Calculated properties

amorphous gallium-zinc oxide (2:1 Ga:Zn), H atom (of a hydroxyl; nearest O at 0.994 and 1.66 Å; its O has Ga at 1.86 Å (which has 5 O), Ga at 1.93 Å (5 O)) at interstitial H (charge -1; as a hydroxyl; nearest metals Ga at 2.4 Å, Ga at 2.4 Å, Ga at 2.7 Å, Zn at 2.8 Å and Ga at 3.1 Å) / r2SCAN meta-GGA (remark: such values missed their lab check, which had only other elements; a learned potential made the glass; metals trap two of the electrons; includes a lasting rearrangement of the glass) / ²H quadrupole coupling constant C_Q: 0.203 MHz / asymmetry parameter of the nuclear quadrupole interaction: 0.10
amorphous indium-zinc oxide (2:1 In:Zn), H atom (of a hydroxyl; nearest O at 0.977 and 1.74 Å; its O has Zn at 1.98 Å (which has 4 O), In at 2.09 Å (5 O), In at 2.52 Å (6 O)) at interstitial H (charge -1; as a hydroxyl; nearest metals In at 2.4 Å, In at 2.5 Å, In at 2.6 Å, Zn at 2.6 Å and In at 2.9 Å) / HSE06 on r²SCAN geometries (remark: such values missed their lab check, which had only other elements; a learned potential made the glass; the structure isn't a minimum in HSE06; it may ionize in a larger cell; metals trap two of the electrons, and in HSE06 such forms are almost never as stable as charge +1; includes a lasting rearrangement of the glass) / ²H quadrupole coupling constant C_Q: 0.250 MHz / asymmetry parameter of the nuclear quadrupole interaction: 0.06